Crystal & Symmetry & Method & Result \\
\hline
BaNiScSe$_3$ & P$\bar{1}$, no. 2 & r2SCAN+rVV10 & effective electron mass in the a direction 1.7 m₀; m$_e$* at 15° from the (010) plane normal 4.0 m₀; effective mass of electrons at an angle of 15° to the crystallographic c axis 5.8 m₀ \\
La2Mo3O12 & C2/c & r²SCAN & electron effective mass at 5° from the normal to the ab plane 3.7 m₀; conduction-band effective mass at 5° from the a axis 4.8 m₀; electron m* (∥ b) 18 m₀ \\
Tl2Sc2PaSe6 & C2/m & r2SCAN+rVV10 & electron m* (∥ b) 2.4 m₀; conduction-band effective mass at 3° from the a axis 3.0 m₀; electron effective mass at 3° from the normal to the ab plane 5.8 m₀ \\
C$_7$Cs$_3$Cu$_2$N$_7$S$_7$Sr & I$\bar{4}$2m, no. 121 & r²SCAN & m$_e$* in the ab plane 2.1 m₀ \\